Calculated properties

crystal  symmetry  system  functional  remark  result
barium zinc tungstate (Ba2ZnWO6)  I4/mmm, No. 139  using the Sr2ZnWO6 cell parameters  r²SCAN  -  mean distance to the nearest neighbour 2.095 Å; mean distance from the Ba site to its 12 nearest neighbours 2.806 Å
half-Heusler lithium zinc nitride  -  +1% strain along the [111] axis, no transverse cell relaxation  PBEsol  -  mean distance to the nearest neighbour 2.106 Å; shortest distance from Zn to its first shell of neighbours 2.107 Å; longest distance from Zn to its first shell of neighbours 2.124 Å
GaB4As3PSb  P1  -2.4% uniaxial strain along [100], other dimensions held  r²SCAN  -  mean distance to the nearest neighbour 2.073 Å; shortest distance from B to its first shell of neighbours 1.971 Å; longest distance from B to its first shell of neighbours 2.268 Å
V4PdZn  P4/mmm, No. 123  using the V4NiZn cell parameters  r²SCAN  -  mean distance to the nearest neighbour 2.510 Å; mean distance from the Pd site to its 12 nearest neighbours 2.627 Å
Ga6BAs7  R3m, No. 160  using the Al6BAs7 cell parameters  r²SCAN  -  mean distance to the nearest neighbour 2.373 Å; mean distance from the Ga site to its 4 nearest neighbours 2.436 Å
ordered Cd0.5Zn0.5GeSb2  I-4, No. 82  using the CdZnSn2Sb4 cell parameters  r²SCAN  -  mean distance to the nearest neighbour 2.764 Å; mean distance from the Ge site to its 4 nearest neighbours 2.750 Å
Ta6MoRh  Cmmm, No. 65  using the V6MoRh cell parameters  r²SCAN  -  mean distance to the nearest neighbour 2.578 Å; mean distance from the Ta site to its first shell of neighbours 2.677 Å
ordered In0.5Ga0.5N  I-42d, No. 122  +1% (001) biaxial strain, out-of-plane dimension fixed  r²SCAN  -  mean distance to the nearest neighbour 2.025 Å; shortest distance from Ga to its first shell of neighbours 1.974 Å; longest distance from Ga to its first shell of neighbours 1.974 Å
Ta2CoAl3  R-3m  +1% uniaxial strain along [11-20], other dimensions held  r²SCAN  -  mean distance to the nearest neighbour 2.594 Å; shortest distance from Co to its first shell of neighbours 2.448 Å; longest distance from Co to its first shell of neighbours 2.455 Å
BaPb2V6O18  C2, No. 5  sheared by +3% between the [001] and [010] axes  HSE06  -  mean distance to the nearest neighbour 1.767 Å; shortest distance from O to its first shell of neighbours 1.619 Å; longest distance from O to its first shell of neighbours 1.809 Å
CsRb3Tl2Ag2Te4  Pm  on the lattice of CsRb3Tl2In2Te4  HSE06  -  mean distance to the nearest neighbour 3.151 Å; mean distance from the Ag site to its 3 nearest neighbours 2.787 Å
ordered GaP0.2As0.2Sb0.6  R3m, No. 160  +1.6% (10-10) biaxial strain, out-of-plane dimension fixed  r²SCAN  -  mean distance to the nearest neighbour 2.527 Å; shortest distance from P to its first shell of neighbours 2.386 Å; longest distance from P to its first shell of neighbours 2.541 Å
Ga2S2Te  Cc  +3% uniaxial strain along [100], other dimensions held  HSE06  doubtful: two programs disagree under PBEsol  mean distance to the nearest neighbour 2.325 Å; shortest distance from S to its first shell of neighbours 2.220 Å
ordered BeCd0.5Zn1.5Te3  P3m1, No. 156  sheared by +1.5% between the [1-100] and [11-20] axes  r²SCAN  -  mean distance to the nearest neighbour 2.569 Å; shortest distance from Zn to its first shell of neighbours 2.624 Å; longest distance from Zn to its first shell of neighbours 2.639 Å
Ga6N2P2SbAs  P1, No. 1  using the Al6N2P2SbAs cell parameters  r²SCAN  -  mean distance to the nearest neighbour 2.118 Å; mean distance from the Ga site to its first shell of neighbours 2.023 Å
double perovskite Sr2AlTaO6  Fm-3m  +3% biaxial strain in the (110) plane, other dimensions held  r²SCAN  -  mean distance to the nearest neighbour 2.124 Å; shortest distance from O to its first shell of neighbours 1.949 Å; longest distance from O to its first shell of neighbours 2.015 Å
ordered AlAs0.5Sb0.5  Pmn21, No. 31  using the Ga2AsSb cell parameters  r²SCAN  -  mean distance to the nearest neighbour 2.500 Å; mean distance from the Al site to its 4 nearest neighbours 2.558 Å
TiMoGeC3  P3m1  on the lattice of TiMoSiC3  r²SCAN  -  mean distance to the nearest neighbour 1.975 Å; mean distance from the Ge site to its 4 nearest neighbours 1.984 Å
Ti3Ru4Cu  R-3m, No. 166  using the Ti3Ru4Al cell parameters  r²SCAN  -  mean distance to the nearest neighbour 2.592 Å; mean distance from the Cu site to its 8 nearest neighbours 2.657 Å
Ta4N3  I4/mmm, No. 139  +2.4% strain along the [001] axis, no transverse cell relaxation  r²SCAN  -  mean distance to the nearest neighbour 2.194 Å; shortest distance from Ta to its first shell of neighbours 2.190 Å; longest distance from Ta to its first shell of neighbours 2.365 Å
Co2GeS4  I-42m, No. 121  using the Mn2GeS4 cell parameters  PBEsol  -  mean distance to the nearest neighbour 2.218 Å; mean distance from the Co site to its 4 nearest neighbours 2.202 Å
Hf4CN3  Cmmm, No. 65  using the Ti4CN3 cell parameters  r²SCAN  -  mean distance to the nearest neighbour 2.123 Å; mean distance from the Hf site to its 6 nearest neighbours 2.128 Å
B2PSb  I-42d, No. 122  using the B2PAs cell parameters  r²SCAN  -  mean distance to the nearest neighbour 1.956 Å; mean distance from the Sb site to its 4 nearest neighbours 2.166 Å
Ba3Sr3P3ICl2  Cm  -3.6% biaxial strain in the (001) plane, other dimensions held  HSE06  -  mean distance to the nearest neighbour 3.041 Å; shortest distance from Cl to its first shell of neighbours 3.232 Å; longest distance from Cl to its first shell of neighbours 3.445 Å